Calculated properties

BaInGa2Ge (Imm2) was studied in SevenNet-l3i5 (machine-learned potential), where its heat of formation equals -0.37 eV atom⁻¹.

Within DFT-LDA, Sn2CSi5 (P-42m) is found to have a heat of formation of 0.38 eV atom⁻¹.

Pt2Mo-type MoNi2 (Immm) was studied in r2SCAN+rVV10, where its heat of formation equals -0.05 eV atom⁻¹.

Within HSE, TaCuAl (Imma) (remark: doubtful: it includes the strain energy of another functional's geometry) is found to have a heat of formation of -0.29 eV atom⁻¹.

Within WC, La4Cu2O (I4/mmm) is found to have a heat of formation of -0.83 eV atom⁻¹.

Na4BaAs2 (R-3m) was studied in PET-MAD-S 1.6 (machine-learned potential), where its heat of formation equals -0.77 eV atom⁻¹.

CdLuAsS (R3m) was studied in AM05, where its heat of formation equals -0.73 eV atom⁻¹.

LiSrSb (P-6m2) was studied in GGA-PBEsol, where its heat of formation equals -0.88 eV atom⁻¹.

Within HSE, Sr3Ca3Ag4Zn2 (C2/m) is found to have a heat of formation of -0.19 eV atom⁻¹.

Na2SiGeH6 (Pm) was studied in r²SCAN, where its heat of formation equals -0.09 eV atom⁻¹.

Within GGA-PBEsol, Hf3Si5 (P-62m) is found to have a heat of formation of -0.54 eV atom⁻¹.

Within GGA-PBEsol, Sn2C3Si3 (Cmm2) is found to have a heat of formation of 0.61 eV atom⁻¹.